{"compound": "Mn2ZrGe2", "system": "(100)-cut slab, ~8 Å thick, indexed on the ordered crystal's axes", "method": "DFT (PBEsol)", "a-axis lattice constant [Å]": 3.751, "unit cell dimension b [Å]": 10.65, "average nearest-neighbor distance ⟨dNN⟩ [Å]": 2.460, "thickness excluding van der Waals radii [Å]": 5.961}
{"compound": "FePt4Pd4", "space_group": "I4/mmm", "system": "(110) surface, 11.6 Å film", "method": "r2SCAN meta-GGA", "E_surf [J/m^2]": 1.78}
{"compound": "V6WO12", "space_group": "R-3, No. 148", "system": "(10-11) facet, 11.2 Å thick film", "method": "DFT (PBEsol)", "density of states within about 0.2 eV of the Fermi energy [states/eV per atom]": 0.557, "DOS spin polarization near EF [%]": 85.99, "highest spin moment of any atom [Bohr magnetons]": 1.654}
{"compound": "titanium dioxide-II", "system": "(110) facet, 3.5 Å thick film", "method": "vdW-DF-C09", "remark": "doubtful: it includes the strain energy of another functional's geometry", "E_surf [J/m^2]": 1.10, "measured": "TiO2 (rutile, P42/mnm): mean surface energy 2.2 J/m² (surface enthalpy)"}
{"compound": "Ti6Ga2C", "space_group": "P4/mmm, No. 123", "method": "HSE06 hybrid DFT", "density of states within about 0.4 eV of the Fermi energy [states/eV per atom]": 0.666}
{"compound": "GaAl5", "space_group": "P-6m2, No. 187", "system": "(11-20) facet, 5.7 Å thick film", "method": "HISS+SOC", "remark": "doubtful", "E_vac − EF [eV]": 4.02}
{"compound": "ScIr2Ga4", "space_group": "R-3m, No. 166", "system": "(0001) facet, 6.9 Å thick film", "method": "DFT-LDA", "E_vac − EF [eV]": 4.50}
{"compound": "ZrAg4", "space_group": "Immm, No. 71", "method": "HSE06 hybrid DFT", "computed energy band gap [eV]": 0.00}
{"compound": "Mg4Ce2PtNi", "space_group": "Pm", "method": "DFT (PBEsol)", "total magnetic moment per atom [μB/atom]": 0.14}
{"compound": "CdGa4O7", "space_group": "C2/c, No. 15", "system": "Ni at the Ga position (Ni_Ga) (site 2 of 2), 1 of 8 replaced", "method": "DD-RSH-CAM", "computed largest spacing between adjacent energy levels near the Fermi level [eV]": 5.832, "computed HOMO-LUMO energy gap ΔEHL [eV]": 5.832, "net spin magnetization integrated over the cell [Bohr magnetons]": 3, "highest spin moment of any atom [Bohr magnetons]": 2.364}
{"compound": "Zr5In", "space_group": "Cmmm, No. 65", "system": "(100) facet, 6.6 Å thick film", "method": "r2SCAN meta-GGA", "density of states within about 0.2 eV of the Fermi energy [states/eV per atom]": 1.287}
{"compound": "La2TiMn3B4", "space_group": "C222, No. 21", "method": "DFT (PBEsol)", "computed energy band gap [eV]": 0.00}
{"compound": "perovskite zinc metagermanate", "space_group": "Pnma, No. 62", "method": "GW (G₀W₀@r2SCAN)", "computed largest spacing between adjacent energy levels near the Fermi level [eV]": 4.349, "computed HOMO-LUMO energy gap ΔEHL [eV]": 4.349}
{"compound": "BaPd2Ge", "space_group": "P6_3/mmc, No. 194", "system": "neutral Pd antisite on the Ge site (Pd_Ge), 32 atoms/cell", "method": "HSE06 hybrid DFT", "density of states within about 0.4 eV of the Fermi energy [states/eV per atom]": 0.434}
{"compound": "CoNi4Cu5", "space_group": "C2/m, No. 12", "method": "r2SCAN meta-GGA", "minimum interatomic distance [Å]": 2.435}
{"compound": "ordered Sn0.2Ge0.8S0.4Te0.6", "space_group": "R3m, No. 160", "method": "DFT-LDA", "remark": "doubtful: it includes the strain energy of another functional's geometry", "formation energy per atom [eV atom⁻¹]": -0.22}
{"compound": "Au2InBSe4", "space_group": "I-4, No. 82", "method": "r2SCAN meta-GGA", "formation energy per atom [eV atom⁻¹]": -0.17}
{"compound": "NaBaAgSnSe4", "space_group": "I-4, No. 82", "system": "(100) facet, 3.7 Å thick film", "method": "PET-MAD-S 1.6 (machine-learned potential)", "E_surf [J/m^2]": 0.29}
{"compound": "MgAg2TeSe4", "space_group": "Imma, No. 74", "method": "r2SCAN meta-GGA", "density of states within about 0.4 eV of the Fermi energy [states/eV per atom]": 0.293}
{"compound": "Zr2WVC4", "system": "(11-20)-cut slab, thickness ≈ 8 Å, Nb substituted for the outermost Zr", "method": "HSE12s", "computed energy band gap [eV]": 0.00}
{"compound": "Pd3ZnIn2", "space_group": "P4/mmm, No. 123", "system": "Pt at the Pd position (Pt_Pd) (next to 4 In, 6 Pd and 4 Zn), 1 of 12 replaced", "method": "r2SCAN meta-GGA", "a-axis lattice constant [Å]": 3.163, "unit-cell edge length c [Å]": 9.775, "average distance from the dopant site to its 14 nearest neighbors [Å]": 2.927, "lattice volume change on a per-atom basis [%]": 0.107}
{"compound": "TaWS3Se", "system": "neutral W vacancy in a sheet, 36-atom cell", "method": "HSE06 hybrid DFT", "density of states within about 0.4 eV of the Fermi energy [states/eV per atom]": 0.282}
{"compound": "La4NS3Cl3", "space_group": "P6_3mc, No. 186", "system": "C at the N position (C_N), 1 of 4 replaced", "method": "r2SCAN+D3(BJ)-ATM", "net spin magnetization integrated over the cell [Bohr magnetons]": 1, "highest spin moment of any atom [Bohr magnetons]": 0.577}
{"compound": "In2Ga2STe3", "space_group": "R3m", "system": "(11-20) surface, 6.2 Å film", "method": "r2SCAN meta-GGA", "ionization potential [eV]": 4.93}
{"compound": "V3Se4", "space_group": "C2/m, No. 12", "system": "(110) facet, 12.8 Å thick film", "method": "PBEsol+DMFT", "remark": "not the ground state", "largest lasting magnetic moment of any d shell in the paramagnetic regime [Bohr magnetons]": 2.231, "largest equal-time local magnetic moment of any d shell [Bohr magnetons]": 2.647}
{"compound": "NbIr4Al5", "space_group": "P4/mmm, No. 123", "system": "(110) facet, 8.4 Å thick film", "method": "rev-vdW-DF2", "density of states within about 0.2 eV of the Fermi energy [states/eV per atom]": 0.438}
{"compound": "LaCu2Zn2", "space_group": "I4/mmm", "method": "r2SCAN+rVV10", "density of states within about 0.4 eV of the Fermi energy [states/eV per atom]": 0.610}
{"compound": "YSO", "space_group": "Cmce, No. 64", "system": "(110) facet, 10.2 Å thick film", "method": "r2SCAN meta-GGA", "computed energy band gap [eV]": 2.11}
{"compound": "Zr3GeO", "space_group": "Cmcm, No. 63", "method": "r2SCAN meta-GGA", "mean atomic volume [Å³/atom]": 16.8}
{"compound": "Mo3RuCo2Si3", "space_group": "P3m1, No. 156", "system": "(11-20) facet, 3.9 Å thick film", "method": "DFT (PBEsol)", "density of states within about 0.2 eV of the Fermi energy [states/eV per atom]": 0.991}
{"compound": "AgSnInSe3", "space_group": "Cmcm, No. 63", "system": "(010) facet, 13.4 Å thick film", "method": "r2SCAN+rVV10", "ionization potential [eV]": 5.15}
{"compound": "NbRh", "space_group": "P4/mmm, No. 123", "system": "(101) facet, 6.8 Å thick film", "method": "DFT-LDA", "computed energy band gap [eV]": 0.00, "measured": "bulk NbRh (L1_0, P4/mmm): band gap 0 eV (a metal, no gap)"}